DFT results

r²SCAN gives AgAl2CuS4 (Pc) a bulk modulus B_0 of 78 GPa. r²SCAN gives a (10-14) slab of La2O3 (R-3c) a surface formation energy of 0.95 J m-2.